Calculated properties

We ran r2SCAN meta-GGA on an O atom (bonded to 2 In and 1 Ga; 2.89 Å from the defect) at an O vacancy holding one H (charge +1; as H on metal; the missing O was bonded to 1 In, 1 Ga and 1 Zn; nearest metals Ga at 1.7 Å, Zn at 1.9 Å, In at 2.9 Å, Zn at 3.5 Å and Ga at 3.5 Å) in amorphous In-Ga-Zn oxide (In:Ga:Zn = 1:2:1) (remark: not checked against measurements; a learned potential made the glass; includes a lasting rearrangement of the glass; without the cell's charged background, about 0.2 eV higher per unit of positive charge; with the core hole its sign may differ) and found that its initial-state O 1s binding-energy shift (relative to its element's mean in the defect-free film) is 0.06 eV and its initial-state O 1s binding-energy shift (relative to the same atom without the defect) is 0.14 eV.
We ran r2SCAN meta-GGA on an O atom (bonded to 1 In and 3 Zn; 3.65 Å from the defect) at an O vacancy (charge 0; the missing O was bonded to 4 Zn; nearest metals Zn at 1.7 Å, Zn at 1.9 Å, Zn at 2.1 Å, Zn at 2.8 Å and Zn at 2.9 Å) in amorphous ternary oxide containing indium and zinc in a mole ratio of 1 to 5 (remark: not checked against measurements; a learned potential made the glass; it may ionize in a larger cell; with the core hole its sign may differ) and found that its initial-state O 1s binding-energy shift (relative to its element's mean in the defect-free film) is 0.18 eV and its initial-state O 1s binding-energy shift (relative to the same atom without the defect) is -0.07 eV.
When an O atom (neighbours In at 2.13 Å (which has 5 O), In at 2.15 Å (6 O), In at 2.16 Å (6 O)) in low-density non-crystalline InGaZnO4 (mass density 5.24 g/cm³) (defect-free, quenched sample 2) is calculated with r2SCAN meta-GGA (remark: not checked against measurements; a learned potential made the glass), the initial-state O 1s binding-energy shift (relative to its element's mean in the defect-free film) is -0.32 eV.
When an O atom (bonded to 3 Ga; 3.87 Å from the defect) at an O vacancy holding one H (charge -1; as H on metal; the missing O was bonded to 3 Ga; nearest metals Ga at 1.5 Å, Ga at 1.7 Å, Ga at 2.2 Å, Ga at 2.9 Å and Ga at 3.4 Å) in amorphous form of Ga2O3 is calculated with r2SCAN meta-GGA (remark: not checked against measurements; a learned potential made the glass; metals trap two of the electrons, and in HSE06 such forms are almost never as stable as charge +1; includes a lasting rearrangement of the glass; without the cell's charged background, about 0.2 eV higher per unit of positive charge; with the core hole its sign may differ), the initial-state O 1s binding-energy shift (relative to its element's mean in the defect-free film) is -0.37 eV and the initial-state O 1s binding-energy shift (relative to the same atom without the defect) is -0.14 eV.
When an O atom (bonded to 2 In and 1 Ga; 3.71 Å from the defect) at an O vacancy holding one H (charge +1; as H on metal; the missing O was bonded to 3 In and 1 Ga; nearest metals In at 2.1 Å, Ga at 2.1 Å, In at 2.4 Å, In at 2.6 Å and In at 3.3 Å) in amorphous In-Ga oxide (In:Ga = 2:1) is calculated with r2SCAN meta-GGA (remark: not checked against measurements; a learned potential made the glass; without the cell's charged background, about 0.2 eV higher per unit of positive charge; with the core hole its sign may differ), the initial-state O 1s binding-energy shift (relative to its element's mean in the defect-free film) is -0.32 eV and the initial-state O 1s binding-energy shift (relative to the same atom without the defect) is 0.27 eV.
We ran r2SCAN meta-GGA on an O atom (bonded to 1 Ga and 2 Zn; 3.17 Å from the defect) at an O vacancy holding one H (charge -1; as H on metal; the missing O was bonded to 1 In, 1 Ga and 2 Zn; nearest metals Ga at 1.5 Å, Zn at 1.9 Å, Zn at 2.6 Å, In at 2.7 Å and Ga at 3.6 Å) in amorphous phase of In-Ga-Zn-O with 1:3:2 cation stoichiometry (remark: not checked against measurements; a learned potential made the glass; it may ionize in a larger cell; metals trap two of the electrons, and in HSE06 such forms are almost never as stable as charge +1; without the cell's charged background, about 0.2 eV higher per unit of positive charge; with the core hole its sign may differ) and found that its initial-state O 1s binding-energy shift (relative to its element's mean in the defect-free film) is -0.07 eV and its initial-state O 1s binding-energy shift (relative to the same atom without the defect) is 0.07 eV.
We ran r2SCAN meta-GGA on an O atom (bonded to 1 Ga and 2 Zn; 2.77 Å from the defect) at an O vacancy (charge +2; the missing O was bonded to 2 Ga and 2 Zn; nearest metals Ga at 1.8 Å, Ga at 2.4 Å, Zn at 2.5 Å, Zn at 2.8 Å and Zn at 2.8 Å) in amorphous Ga-Zn oxide (Ga:Zn = 1:1) (remark: not checked against measurements; a learned potential made the glass; includes a lasting rearrangement of the glass; without the cell's charged background, about 0.2 eV higher per unit of positive charge; with the core hole its sign may differ) and found that its initial-state O 1s binding-energy shift (relative to its element's mean in the defect-free film) is -0.04 eV and its initial-state O 1s binding-energy shift (relative to the same atom without the defect) is 0.10 eV.
When an O atom (bonded to 1 In and 2 Zn; to 2 In and 2 Zn without the defect; 3.71 Å from the defect) at interstitial H (charge +1; as a hydroxyl; nearest metals Zn at 2.3 Å, Zn at 2.6 Å, In at 2.6 Å, In at 2.6 Å and Ga at 2.8 Å) in amorphous phase of In-Ga-Zn-O with 5:1:3 cation stoichiometry is calculated with r2SCAN meta-GGA (remark: not checked against measurements; a learned potential made the glass; without the cell's charged background, about 0.2 eV higher per unit of positive charge; with the core hole its sign may differ), the initial-state O 1s binding-energy shift (relative to its element's mean in the defect-free film) is 0.04 eV and the initial-state O 1s binding-energy shift (relative to the same atom without the defect) is -0.18 eV.
We ran r2SCAN meta-GGA on an O atom (bonded to 1 In and 2 Ga; 2.83 Å from the defect) at an O vacancy holding one H (charge +1; as H on metal; the missing O was bonded to 3 Ga; nearest metals Ga at 1.8 Å, Ga at 1.8 Å, Ga at 2.2 Å, Ga at 3.5 Å and Ga at 3.9 Å) in amorphous ternary oxide containing indium and gallium in a mole ratio of 1 to 5 (remark: not checked against measurements; a learned potential made the glass; without the cell's charged background, about 0.2 eV higher per unit of positive charge; with the core hole its sign may differ) and found that its initial-state O 1s binding-energy shift (relative to its element's mean in the defect-free film) is 0.17 eV and its initial-state O 1s binding-energy shift (relative to the same atom without the defect) is 0.26 eV.
When an O atom (neighbours Ga at 1.86 Å (which has 4 O), In at 2.16 Å (5 O), In at 2.26 Å (6 O); 2.71 Å from the defect) at an O vacancy holding one H (charge -1; as H on metal; the missing O was bonded to 2 In and 2 Ga; nearest metals Ga at 2.0 Å, In at 2.2 Å, In at 2.4 Å, Ga at 2.5 Å and Ga at 3.3 Å) in amorphous ternary oxide containing indium and gallium in a mole ratio of 3 to 1 is calculated with r2SCAN meta-GGA (remark: not checked against measurements; a learned potential made the glass; it may ionize in a larger cell; metals trap two of the electrons, and in HSE06 such forms are almost never as stable as charge +1; includes a lasting rearrangement of the glass; without the cell's charged background, about 0.2 eV higher per unit of positive charge; with the core hole its sign may differ), the initial-state O 1s binding-energy shift (relative to its element's mean in the defect-free film) is 0.57 eV and the initial-state O 1s binding-energy shift (relative to the same atom without the defect) is 0.73 eV.
When an O atom (bonded to 2 In and 2 Zn; 3.04 Å from the defect) at an O vacancy holding two H (charge 0; as two H on metals; the missing O was bonded to 2 In and 2 Ga; nearest metals Ga at 1.7 Å, Ga at 2.2 Å, In at 2.4 Å, In at 2.4 Å and Zn at 3.6 Å) in amorphous phase of In-Ga-Zn-O with 4:2:3 cation stoichiometry is calculated with r2SCAN meta-GGA (remark: not checked against measurements; a learned potential made the glass; with the core hole its sign may differ), the initial-state O 1s binding-energy shift (relative to its element's mean in the defect-free film) is 0.13 eV and the initial-state O 1s binding-energy shift (relative to the same atom without the defect) is 0.09 eV.
We ran r2SCAN meta-GGA on an O atom (bonded to 2 In, 1 Ga and 1 Zn; 3.13 Å from the defect) at an O vacancy (charge 0; the missing O was bonded to 1 In, 2 Ga and 1 Zn; nearest metals In at 1.7 Å, Ga at 2.0 Å, Zn at 2.1 Å, Ga at 2.2 Å and In at 3.7 Å) in amorphous In-Ga-Zn oxide (In:Ga:Zn = 3:1:2) (remark: not checked against measurements; a learned potential made the glass; it may ionize in a larger cell; with the core hole its sign may differ) and found that its initial-state O 1s binding-energy shift (relative to its element's mean in the defect-free film) is 0.17 eV and its initial-state O 1s binding-energy shift (relative to the same atom without the defect) is 0.04 eV.
We ran r2SCAN meta-GGA on an O atom (bonded to 3 In and 1 Ga; 3.28 Å from the defect) at an O vacancy holding two H (charge +2; as one H on metal and a hydroxyl; the missing O was bonded to 1 In and 2 Ga; nearest metals Ga at 1.8 Å, Ga at 1.9 Å, In at 2.4 Å, Ga at 3.4 Å and In at 3.8 Å) in amorphous In-Ga oxide (In:Ga = 1:1) (remark: not checked against measurements; a learned potential made the glass; without the cell's charged background, about 0.2 eV higher per unit of positive charge; with the core hole its sign may differ) and found that its initial-state O 1s binding-energy shift (relative to its element's mean in the defect-free film) is 0.99 eV and its initial-state O 1s binding-energy shift (relative to the same atom without the defect) is 0.19 eV.
When an O atom (bonded to 2 In and 1 Zn; 3.89 Å from the defect) at an O vacancy holding one H (charge +1; as H on metal; the missing O was bonded to 1 In and 3 Zn; nearest metals Zn at 1.9 Å, In at 2.1 Å, Zn at 2.3 Å, Zn at 2.8 Å and Zn at 3.2 Å) in amorphous In-Zn oxide (In:Zn = 1:3) is calculated with r2SCAN meta-GGA (remark: not checked against measurements; a learned potential made the glass; without the cell's charged background, about 0.2 eV higher per unit of positive charge; with the core hole its sign may differ), the initial-state O 1s binding-energy shift (relative to its element's mean in the defect-free film) is -0.21 eV and the initial-state O 1s binding-energy shift (relative to the same atom without the defect) is 0.04 eV.
We ran r2SCAN meta-GGA on an O atom (bonded to 4 Zn; 3.38 Å from the defect) at interstitial H (charge -1; as a hydroxyl; nearest metals Zn at 2.4 Å, Zn at 2.4 Å, Zn at 2.6 Å, Zn at 2.6 Å and Zn at 2.7 Å) in amorphous ternary oxide containing gallium and zinc in a mole ratio of 1 to 5 (remark: not checked against measurements; a learned potential made the glass; metals trap two of the electrons, and in HSE06 such forms are almost never as stable as charge +1; includes a lasting rearrangement of the glass; without the cell's charged background, about 0.2 eV higher per unit of positive charge; with the core hole its sign may differ) and found that its initial-state O 1s binding-energy shift (relative to its element's mean in the defect-free film) is 0.62 eV and its initial-state O 1s binding-energy shift (relative to the same atom without the defect) is 0.06 eV.
When an O atom (neighbours In at 2.09 Å (which has 5 O), In at 2.17 Å (6 O), In at 2.28 Å (6 O), In at 2.42 Å (6 O)) in amorphous In-Ga-Zn oxide (In:Ga:Zn = 3:2:1) (defect-free, quenched sample 1) is calculated with r2SCAN meta-GGA (remark: not checked against measurements; a learned potential made the glass), the initial-state O 1s binding-energy shift (relative to its element's mean in the defect-free film) is -0.32 eV.
When an O atom (neighbours Zn at 1.97 Å (which has 3 O), In at 2.12 Å (5 O), In at 2.23 Å (5 O), In at 2.27 Å (6 O); 2.7 Å from the defect) at an O vacancy (charge +2; the missing O was bonded to 2 In and 2 Zn; nearest metals Zn at 2.3 Å, In at 2.5 Å, In at 2.7 Å, Zn at 3.1 Å and Zn at 3.2 Å) in amorphous In-Zn oxide (In:Zn = 1:1) is calculated with r2SCAN meta-GGA (remark: not checked against measurements; a learned potential made the glass; without the cell's charged background, about 0.2 eV higher per unit of positive charge; with the core hole its sign may differ), the initial-state O 1s binding-energy shift (relative to its element's mean in the defect-free film) is 0.47 eV and the initial-state O 1s binding-energy shift (relative to the same atom without the defect) is 0.47 eV.
When an O atom (bonded to 2 Ga and 1 Zn; 3.52 Å from the defect) at an O vacancy (charge 0; the missing O was bonded to 1 Ga and 2 Zn; nearest metals Zn at 1.4 Å, Ga at 1.5 Å, Zn at 2.2 Å, Ga at 3.2 Å and Ga at 3.5 Å) in amorphous ternary oxide containing gallium and zinc in a mole ratio of 1 to 2 is calculated with r2SCAN meta-GGA (remark: not checked against measurements; a learned potential made the glass; with the core hole its sign may differ), the initial-state O 1s binding-energy shift (relative to its element's mean in the defect-free film) is 0.24 eV and the initial-state O 1s binding-energy shift (relative to the same atom without the defect) is 0.02 eV.
We ran r2SCAN meta-GGA on an O atom (bonded to 2 In and 2 Zn; 3.89 Å from the defect) at interstitial H (charge +1; as a hydroxyl; nearest metals Zn at 2.5 Å, Ga at 2.5 Å, In at 2.6 Å, Ga at 2.7 Å and In at 2.8 Å) in amorphous phase of In-Ga-Zn-O with 2:1:1 cation stoichiometry (remark: not checked against measurements; a learned potential made the glass; without the cell's charged background, about 0.2 eV higher per unit of positive charge; with the core hole its sign may differ) and found that its initial-state O 1s binding-energy shift (relative to its element's mean in the defect-free film) is 0.15 eV and its initial-state O 1s binding-energy shift (relative to the same atom without the defect) is 0.13 eV.
When an O atom (bonded to 1 In and 2 Ga; 3.74 Å from the defect) at interstitial H (charge -1; as H on metal; nearest metals Ga at 1.8 Å, In at 1.9 Å, Ga at 2.8 Å, In at 3.1 Å and In at 3.3 Å) in amorphous phase of In-Ga-Zn-O with 2:2:1 cation stoichiometry is calculated with r2SCAN meta-GGA (remark: not checked against measurements; a learned potential made the glass; usually not the lowest form at this charge; without the cell's charged background, about 0.2 eV higher per unit of positive charge; with the core hole its sign may differ), the initial-state O 1s binding-energy shift (relative to its element's mean in the defect-free film) is -0.05 eV and the initial-state O 1s binding-energy shift (relative to the same atom without the defect) is -0.31 eV.
When an O atom (bonded to 3 Ga; 3.30 Å from the defect) at interstitial H (charge +1; as a hydroxyl; nearest metals Zn at 2.2 Å, Zn at 2.4 Å, Zn at 2.5 Å, Ga at 2.7 Å and Zn at 2.9 Å) in amorphous Ga-Zn oxide (Ga:Zn = 2:1) is calculated with r2SCAN meta-GGA (remark: not checked against measurements; a learned potential made the glass; without the cell's charged background, about 0.2 eV higher per unit of positive charge; with the core hole its sign may differ), the initial-state O 1s binding-energy shift (relative to its element's mean in the defect-free film) is -0.52 eV and the initial-state O 1s binding-energy shift (relative to the same atom without the defect) is 0.11 eV.
When an O atom (bonded to 1 In, 1 Ga and 1 Zn; 3.60 Å from the defect) at an O vacancy (charge 0; the missing O was bonded to 1 Ga and 2 Zn; nearest metals Zn at 1.5 Å, Ga at 1.6 Å, Zn at 1.8 Å, Zn at 3.4 Å and In at 3.6 Å) in amorphous phase of In-Ga-Zn-O with 1:1:4 cation stoichiometry is calculated with r2SCAN meta-GGA (remark: not checked against measurements; a learned potential made the glass; with the core hole its sign may differ), the initial-state O 1s binding-energy shift (relative to its element's mean in the defect-free film) is -0.21 eV and the initial-state O 1s binding-energy shift (relative to the same atom without the defect) is -0.02 eV.
When an O atom (bonded to 2 In and 1 Ga; 3.40 Å from the defect) at an O vacancy holding two H (charge +2; as one H on metal and a hydroxyl; the missing O was bonded to 2 In and 2 Zn; nearest metals Zn at 1.8 Å, In at 2.1 Å, In at 2.4 Å, Zn at 3.0 Å and Ga at 3.4 Å) in amorphous In-Ga-Zn oxide (In:Ga:Zn = 1:1:2) is calculated with r2SCAN meta-GGA (remark: not checked against measurements; a learned potential made the glass; without the cell's charged background, about 0.2 eV higher per unit of positive charge; with the core hole its sign may differ), the initial-state O 1s binding-energy shift (relative to its element's mean in the defect-free film) is 0.45 eV and the initial-state O 1s binding-energy shift (relative to the same atom without the defect) is 0.27 eV.
When an O atom (bonded to 3 In; 2.81 Å from the defect) at interstitial H (charge -1; as H on metal; nearest metals In at 1.8 Å, In at 1.9 Å, Zn at 2.9 Å, In at 3.0 Å and Zn at 3.4 Å) in amorphous ternary oxide containing indium and zinc in a mole ratio of 2 to 1 is calculated with r2SCAN meta-GGA (remark: not checked against measurements; a learned potential made the glass; usually not the lowest form at this charge; without the cell's charged background, about 0.2 eV higher per unit of positive charge; with the core hole its sign may differ), the initial-state O 1s binding-energy shift (relative to its element's mean in the defect-free film) is -0.20 eV and the initial-state O 1s binding-energy shift (relative to the same atom without the defect) is -0.06 eV.